{"compound": "Ag₂F₆NiSr", "space_group": "P2₁/c", "method": "r²SCAN+U", "effective density of valence states at 300 K [per cm³]": 8.1e+20, "distance to the next valence band of its spin [eV]": 0.00, "distance to the valence top of the other spin [eV]": 0.01}
{"compound": "FeMn₂₃O₃₂", "space_group": "P1̄", "method": "r²SCAN+U", "effective density of valence states at 300 K [per cm³]": 1.3e+20, "distance to the next valence band of its spin [eV]": 0.03, "distance to the valence top of the other spin [eV]": 0.24}